[Boltzmann equation in r2SCAN, with Pt's mass set to 72.6] PtGe2O6 (P4_2/mnm), temperature: 300, mass of: Pt, mass: 72.6: Tr(κph)/3 at T = 300 K from the phonon Boltzmann equation at the r2SCAN level, with one atomic species assigned a different mass = 37.11 W m-1 K-1, lattice thermal conductivity along the most conductive direction at 300 K (BTE, r2SCAN, atomic mass of one element changed) = 44.27 W m-1 K-1, r2SCAN BTE phonon thermal conductivity κph in the direction of poorest heat conduction at 300 K, with one element assigned a different mass = 33.53 W m-1 K-1, κL,max/κL,min at 300 K (r²SCAN, BTE, mass of one element modified) = 1.32, orientationally averaged lattice thermal conductivity κl at 300 K with monoisotopic elements and mass substitution on one species (Peierls–Boltzmann equation, r2SCAN) = 39.14 W m-1 K-1, mean relative phonon linewidth at 300 K (BTE, r2SCAN, one element's mass changed) = 0.67 %
[Boltzmann equation in r2SCAN, with Li's mass set to 23] Li2WN2 (P63/mmc), temperature: 300, mass of: Li, mass: 23.0: Tr(κph)/3 at T = 300 K from the phonon Boltzmann equation at the r2SCAN level, with one atomic species assigned a different mass = 52.62 W m-1 K-1, lattice thermal conductivity along the most conductive direction at 300 K (BTE, r2SCAN, atomic mass of one element changed) = 71.79 W m-1 K-1, r2SCAN BTE phonon thermal conductivity κph in the direction of poorest heat conduction at 300 K, with one element assigned a different mass = 14.27 W m-1 K-1, κL,max/κL,min at 300 K (r²SCAN, BTE, mass of one element modified) = 5.03, orientationally averaged lattice thermal conductivity κl at 300 K with monoisotopic elements and mass substitution on one species (Peierls–Boltzmann equation, r2SCAN) = 59.30 W m-1 K-1, mean relative phonon linewidth at 300 K (BTE, r2SCAN, one element's mass changed) = 0.47 %
[Boltzmann equation in r2SCAN, with Te's mass set to 183.8] Sc2TeO6 (P4_2/mnm), temperature: 300, mass of: Te, mass: 183.8: Tr(κph)/3 at T = 300 K from the phonon Boltzmann equation at the r2SCAN level, with one atomic species assigned a different mass = 17.51 W m-1 K-1, lattice thermal conductivity along the most conductive direction at 300 K (BTE, r2SCAN, atomic mass of one element changed) = 17.63 W m-1 K-1, r2SCAN BTE phonon thermal conductivity κph in the direction of poorest heat conduction at 300 K, with one element assigned a different mass = 17.44 W m-1 K-1, κL,max/κL,min at 300 K (r²SCAN, BTE, mass of one element modified) = 1.01, orientationally averaged lattice thermal conductivity κl at 300 K with monoisotopic elements and mass substitution on one species (Peierls–Boltzmann equation, r2SCAN) = 17.82 W m-1 K-1, mean relative phonon linewidth at 300 K (BTE, r2SCAN, one element's mass changed) = 1.20 %
[Boltzmann equation in r2SCAN, with O's mass set to 64] AgAu3O6 (P1), temperature: 300, mass of: O, mass: 64.0: Tr(κph)/3 at T = 300 K from the phonon Boltzmann equation at the r2SCAN level, with one atomic species assigned a different mass = 13.92 W m-1 K-1, lattice thermal conductivity along the most conductive direction at 300 K (BTE, r2SCAN, atomic mass of one element changed) = 17.57 W m-1 K-1, r2SCAN BTE phonon thermal conductivity κph in the direction of poorest heat conduction at 300 K, with one element assigned a different mass = 7.54 W m-1 K-1, κL,max/κL,min at 300 K (r²SCAN, BTE, mass of one element modified) = 2.33, orientationally averaged lattice thermal conductivity κl at 300 K with monoisotopic elements and mass substitution on one species (Peierls–Boltzmann equation, r2SCAN) = 13.95 W m-1 K-1, mean relative phonon linewidth at 300 K (BTE, r2SCAN, one element's mass changed) = 0.58 %